DFT results

At the HSE06-D3(BJ)//r²SCAN+rVV10 with a ωB97M-V cluster correction level, the etch step (*Ge)2(*GeH)GeF + HF(g) → (*Ge)2GeF2 + *GeH2 (HF breaking the Ge-Ge dimer bond) on H/Ge(100)-(2×1) with H-Ge-Ge-H dimers (computational cell spanning 1.28 nm² in the surface plane) (remark: not checked against measurements) shows an adsorption energy E_ads before reaction (negative = exothermic) of -0.43 eV and a product energy relative to the separated reactants of -0.65 eV.

According to RPBE, interstitial C at the asymmetric 22° grain boundary (10 -9 -1 7)/(5 -11 6 7) in hcp Ru (site ranked 74 of 101 from the most stable by a learned potential, 0.84 solute atoms per nm²) (remark: not checked against measurements) has a solute segregation energy with respect to the most stable solute site in bulk Ru (negative for attraction) of -0.27 eV.

At the DD-r²SCAN level, a S(Si) center in Si (global-minimum configuration found for each charge state) shows a V_rel (q = 0) of -1.1 Å^3, a biaxial strain coefficient of the formation energy, (001) plane, tensile strain positive, charge state q = 0 of 9 meV/% and a slope of defect formation energy vs. axial tensile strain, uniaxial stress in the [110] direction, q = 0 of 4 meV/%.

At the harmonic transition-state theory on RPBE//rev-vdW-DF2 level, the reaction Si3H8* → SiH3SiH2SiH2* + H* on Si-terminated C54-TiSi2(111) precovered with 10.3 Cl per nm² (1.36 nm² cell) (remark: the layer has a lower arrangement that the search missed; the surface itself rearranges; counts from the reactant's rearranged layer; the top may be too high, as its layer is in a higher form than the reactant's; may include a further rebuilding of the surface) shows a log₁₀ of the reaction probability per gas-surface collision at 300 °C, without blocking by the layer of -31.6.

At the r²SCAN on r²SCAN+rVV10 geometries level, a C atom (in C4H10AlO4; bonded to 3 H and Al) of the adsorbed product of the step O-AlMe(OiPr)* + O3 → O-AlMe(OCMe2-OOOH)* (earlier: AlMe2(OiPr) monomer binds at O-H and loses Me as CH4) on OH-terminated α-cristobalite SiO2(101) bearing 4.9 single Si–OH groups per square nanometer (θ = 0.61 nm⁻²) (remark: the product may have lower forms) shows a Q_Bader of C (ground state) of -0.71 e, a Bader charge on C in the core-hole state, including the charge of the hole of -1.35 e and a ΔN_Bader of the adsorbate (core-hole state minus ground state, overestimates charge transfer) of 0.09.

At the transition-state theory on r²SCAN+rVV10 level, the reaction CoCp(CO)2 → Co(C5H5)(CO)* + CO (CoCp(CO)2 = dicarbonyl(cyclopentadienyl)cobalt) on amorphous Si3N4 with 4.3×10¹⁴ cm⁻² NH2 and 4.3×10¹⁴ cm⁻² NH (1.16 nm² supercell, gas pressure 10 Pa) (remark: this method missed its lab check on sticking probabilities; a spin crossing wasn't calculated; its edge-sharing tetrahedra may be unusually reactive; its electronic state is in doubt; one patch of a glass that a learned potential made; the slab has a lower form; with estimated vibrations) shows a log10 of the site-normalised net rate (s⁻¹) at 150 °C, parallel reactions not considered of -10.6, a log10 of the site-normalised net rate (s⁻¹) at 250 °C, parallel reactions not considered of -8.9, a log10 of the site-normalised net rate (s⁻¹) at 350 °C, parallel reactions not considered of -7.8 and a log10 of the site-normalised net rate (s⁻¹) at 450 °C, parallel reactions not considered of -6.9.

At the HSE06 hybrid DFT level, the (P(Si) + Vac(C)) complex in 4H-SiC (4H polytype, charge +2, spin 1/2, on the quasi-cubic site of C and the quasi-cubic site of Si, about C3v symmetry, nucleus: C with 4 Si at 1.87 to 1.89 Å, 4.34 Å from the atom with the most spin, mean of 6 alike) shows a principal ¹³C hyperfine coupling constant of smallest magnitude of 1.99 MHz, a ¹³C hyperfine principal value A2 (intermediate in magnitude) of 2.08 MHz, a largest-magnitude principal value of the ¹³C hyperfine tensor of 4.08 MHz and a core polarisation term of the ¹³C isotropic HFCC of -0.58 MHz.

At the HSE06 hybrid DFT level, the (O(i) + O(i)) complex in monoclinic HfO2 (charge -1, spin 1/2, about C1 symmetry, nucleus: Hf with 8 O at 2.05 to 2.33 Å, 2.16 Å from the atom with the most spin) (remark: this charge is never the stable one) shows an atomic spin population (Voronoi partitioning) of -0.013 electrons, a local s-channel spin population (PAW-sphere projection) of -0.001 electrons, a p-orbital spin population in the atom's PAW sphere of -0.001 electrons and a d contribution to the site's PAW-sphere spin magnetisation of -0.012 electrons.

At the rev-vdW-DF2 level, atomic F adsorbate/Ir(111) system shows a shortest adsorbate-to-substrate F–Ir bond distance of 1.96 Å.

According to HSE06 hybrid DFT, Mg-doped polar orthorhombic ZrO2 (Pca2₁) with Mg on 9.38% of cation sites and charge-compensating vacancies on 4.69% of O sites (unstressed, disorder represented by a single Zr29Mg3O61 quasirandom cell) (remark: not checked against measurements; a more distorted form of the stress-free polar phase is lower) has a Hill bulk modulus, BH of 181 GPa and a shear modulus (Voigt–Reuss–Hill average) of 84 GPa.

At the HSE06-D3(BJ)//r²SCAN+rVV10 level, the etch reaction AlF3(s) + H(Me2amd)(g) → AlF2(Me2amd)(g) + HF(g) (Me2amd = N,N'-dimethylacetamidinate) of AlF3 bulk phase in R-3c (remark: only r2SCAN+rVV10 has a lab check's verdict) shows a net reaction energy per atom removed of 2.66 eV.

According to harmonic transition-state theory on optB88-vdW//rev-vdW-DF2, the reaction B2* → 2 B* on Ru/Si-terminated CsCl-type RuSi(110) (remark: the same calculation in rev-vdW-DF2 missed its lab check on barriers) has a log10 of the forward rate constant in s⁻¹ at 200 °C of 6.8, a log10 of the forward rate constant in s⁻¹ at 300 °C of 7.9, a log10 of the forward rate constant in s⁻¹ at 400 °C of 8.7 and a log10(k_rev/s⁻¹) at 300 °C, per site at unit coverages of 10.7.